{"compound": "Pt2Pd", "space_group": "I4/mmm", "system": "(110) facet, 9.8 Å film", "method": "r2SCAN", "average DOS within approximately ±0.2 eV of the Fermi level [states/eV per atom]": 1.650}
{"compound": "Ti2TaVO8", "space_group": "Imm2", "method": "PBEsol", "longitudinal sound speed in the polycrystalline material [km s⁻¹]": 7.904, "polycrystalline transverse sound velocity [km s⁻¹]": 4.222, "θD from the mean sound velocity [K]": 639.6}
{"compound": "Cs2CaCl2I2", "space_group": "I4/mmm", "method": "HSE03", "theoretical lowest direct bandgap [eV]": 5.154, "hole effective mass (harmonic mean over directions) [mₑ]": 1.307}
{"compound": "Zr2TiSiO8", "space_group": "Cmm2", "system": "neutral zirconium vacancy (site 2 of 2), 48-atom cell", "method": "HSE06", "theoretical maximum gap around the Fermi energy [eV]": 1.491, "theoretical HOMO-LUMO gap [eV]": 0.482, "maximum local spin moment [Bohr magnetons]": 0.747}
{"compound": "ScNbB3", "space_group": "Cmcm", "system": "neutral B vacancy (site 1 of 3), 50-atom cell", "method": "HISS", "average DOS within approximately ±0.4 eV of the Fermi level [states/eV per atom]": 0.242}
{"compound": "MgSnP", "system": "slab cut parallel to the (100) plane, about 9 Å thick (on the ordered crystal's own axes), with Cd for the outermost Mg", "method": "HSE06", "remark": "doubtful: this k-mesh is coarse for a metal", "work function [eV]": 3.78}
{"compound": "MgCuP", "space_group": "F-43m", "system": "(110) facet, 10.2 Å film", "method": "PBEsol", "ionisation energy [eV]": 3.71}
{"compound": "BaAuFeF6", "space_group": "C2", "method": "r2SCAN", "remark": "doubtful: two programs disagree under PBEsol", "maximum local spin moment [Bohr magnetons]": 4.256}
{"compound": "SrTaNO2", "space_group": "I4cm", "method": "MS-B86bl", "effective mass of electrons [mₑ]": 0.54}
{"compound": "NaMg2InSe4", "space_group": "I-42m", "method": "PBEsol", "elastic stiffness constant C13 [GPa]": 35.52, "elastic stiffness constant C33 [GPa]": 39.84, "elastic stiffness constant C44 [GPa]": 17.23, "νH": 0.375, "longitudinal sound speed in the polycrystalline material [km s⁻¹]": 3.774, "polycrystalline transverse sound velocity [km s⁻¹]": 1.687}
{"compound": "TiTaMo2", "space_group": "P4/mmm", "system": "zirconium replacing tantalum, 1 in 8", "method": "r2SCAN+SOC", "substitutional energy [eV]": 0.77}
{"compound": "orpiment (As2S3)", "space_group": "P21/c", "system": "Sb substituting for S (site 1 of 3), 1 in 24", "method": "HSE06+D3(BJ)", "remark": "doubtful: it includes the strain energy of another functional's geometry", "substitutional energy [eV]": 1.57}
{"compound": "PdFeCl4", "space_group": "I-4", "system": "aluminum replacing iron, 1 in 4", "method": "LDA", "net spin magnetization integrated over the cell [Bohr magnetons]": 11, "maximum local spin moment [Bohr magnetons]": 3.437}
{"compound": "Au5Cu4", "space_group": "I4/mmm", "method": "PBEsol", "average DOS within approximately ±0.4 eV of the Fermi level [states/eV per atom]": 0.278}
{"compound": "SrAuSi", "space_group": "P-6m2", "method": "HSE06", "remark": "doubtful", "average DOS within approximately ±0.4 eV of the Fermi level [states/eV per atom]": 0.426}
{"compound": "Y3PS2", "space_group": "P-3m1", "system": "neutral sulfur antisite on the phosphorus site, 24-atom cell", "method": "MS-B86bl", "average DOS within approximately ±0.4 eV of the Fermi level [states/eV per atom]": 0.381}
{"compound": "Sc4ZrAg5", "space_group": "P4/mmm", "method": "PBEsol", "bulk modulus B0 [GPa]": 97}
{"compound": "In4Al4As3Sb5", "space_group": "Fmm2", "system": "neutral arsenic antisite on the aluminum site (next to 2 As and 2 Sb), 32-atom cell, from the pure elements", "method": "PBEsol", "formation energy E_f [eV]": 1.58}
{"compound": "KLiZnTe2", "space_group": "C2/m", "method": "PBEsol", "volume [Å3/atom]": 28.8}
{"compound": "TaIrSi", "space_group": "Pnma", "system": "vanadium replacing tantalum, 1 in 8", "method": "TM", "average DOS within approximately ±0.4 eV of the Fermi level [states/eV per atom]": 0.369}
{"compound": "Au3Sn4", "space_group": "C2/m", "system": "(100) surface, 7.5 Å film", "method": "HSE06", "remark": "doubtful: it includes the strain energy of another functional's geometry", "surface energy γ [J m-2]": 0.74}
{"compound": "Si4CGe3", "space_group": "I-42m", "system": "(100) facet, 5.2 Å film", "method": "r2SCAN+SOC", "work function [eV]": 4.58}
{"compound": "RhPt2Sn4", "space_group": "R-3m", "system": "(10-11) surface, 10.9 Å film", "method": "HSE06", "remark": "doubtful: it includes the strain energy of another functional's geometry", "surface energy γ [J m-2]": 0.91}
{"compound": "HfTa3C2", "space_group": "P-3m1", "method": "r2SCAN", "a [Å]": 6.294, "c-axis length [Å]": 5.027}